Computed values

According to DFT-PBEsol, AlNi₃ (Pm-3m, #221) (L12, (111)[11-2] shear, remaining stress components relaxed to zero) has a true shear stress at a shear strain of 1.4% of 0.89 GPa, a true shear stress at a shear strain of 3.5% of 2.05 GPa, a true shear stress at a shear strain of 7% of 3.40 GPa and a true shear stress at a shear strain of 10.5% of 4.05 GPa.

According to HSE06 on r²SCAN geometries, an O atom (bonded to 3 In; 3.74 Å from the defect) at interstitial H (charge +1; as a hydroxyl; nearest metals Zn at 2.4 Å, In at 2.7 Å, In at 2.8 Å, In at 3.0 Å and In at 3.5 Å) in a-In-Zn-O (cation ratio In:Zn = 5:1) (remark: such values missed their lab check; a learned potential made the glass) has a C_Q (e²qQ/h) of ¹⁷O of 5.78 MHz.

According to DD-PBE0 on HSE06 geometries, Al on Hf's site next to interstitial H in HfO2 (Pca21) (charge +1, spin 1/2, about C1 symmetry, nucleus: O with 1 H at 0.98 Å, 1 Al at 1.94 Å and 2 Hf at 2.37 to 2.57 Å, 2.73 Å from the atom with the most spin) (remark: a lower, rearranged state exists; the electron may be partly the host's own) has an isotropic hyperfine parameter a for ¹⁷O of -6.54 MHz, an electron–nuclear dipolar coupling constant T for ¹⁷O (A∥ = A_iso + 2T) of -4.05 MHz, a ¹⁷O quadrupole coupling constant of -4.82 MHz and a N↑ − N↓ in the atom's Voronoi cell of 0.020 electrons.

At the DFT-PBEsol level, Si-substituted wurtzite AlN (cation-site fraction 6.25%) with compensating cation vacancies (cation-site fraction 2.08%) (film orientation (0001), biaxial strain +1%, one Al₄₄Si₃N₄₈ SQS, switching path: uniform, via layered hexagonal) (remark: not checked against measurements) shows a polarization reversal barrier of 302.1 meV per formula unit, an energy difference between the reversed and initial states at fixed dopant positions of -0.3 meV per formula unit and a Psp (half the switching charge along c) of 130.6 μC/cm2.